{"compound": "HgFeZr2", "space_group": "P4/mmm, no. 123", "method": "PBEsol", "crystallographic density Dx [g/cm3]": 9.998, "avg. NN distance rNN [Å]": 2.804, "cell length a [Å]": 3.169, "unit-cell parameter c [Å]": 7.258, "⟨d⟩ from the Fe site to its 8 NNs [Å]": 2.717}
{"compound": "PbSi3", "space_group": "C2/m", "method": "r2SCAN", "crystallographic density Dx [g/cm3]": 4.971, "avg. NN distance rNN [Å]": 2.426, "cell length a [Å]": 13.60, "lattice constant b [Å]": 4.093, "unit-cell parameter c [Å]": 7.091, "conventional-cell β [degrees]": 99.28}